Computed values

Compound, Symmetry, Theory, Bulk modulus [GPa]
LaRuIrB2, I-4m2, PET-OMat-S (machine-learned potential), 126
ordered Zn0.25Cd0.75CN2, "R-3m, #166", PET-OMAD-S (machine-learned potential), 98
MgWSe4, "P2/c, #13", PET-OMat-S (machine-learned potential), 49
ZrNbMoP3, R3, PET-MAD-S 1.6 (machine-learned potential), 156
ordered LiMg0.5Zn0.5H3, "R3, #146", HISS, 47
Au3BiS4, "I-42m, #121", PBEsol, 77
MgCaScIn, "F-43m, #216", HSE06, 46
ordered Cs0.5Rb1.5S, "P-4m2, #115", PBEsol, 17
BaPdGa3, I4mm, PBEsol, 67
K2CaHfS4, "P2/m, #10", PBEsol, 46
Nb5Al, "Cmmm, #65", PBEsol, 172
LaRhTe, "F-43m, #216", r2SCAN, 93
AgAlCl3Br, P1, SevenNet-0+D3(BJ) (machine-learned potential), 13
InGa4As3Sb2, R3m, PBEsol, 58
HfRuCoZn, F-43m, HSEsol, 199
RbK5P2, P3m1, Hartree-Fock, 14
Cd2HgZn3S6, "P3m1, #156", PET-MAD-S 1.6+D3(BJ) (machine-learned potential), 67
Ta2NbWRu2, Cmmm, HSE06, 273
Sr2SnPbSi, "Pm, #6", PET-MAD-S 1.6 (machine-learned potential), 36
LaSi2NbO8, "I-4, #82", PBEsol, 203
Hf4SnPN2, "P-6m2, #187", HSE06, 178
BaCuSn3, I4mm, PET-OMat-S (machine-learned potential), 47
ZrTiCu, "P4/nmm, #129", HSE06, 118
KBaSeI, P4/mmm, PBEsol, 26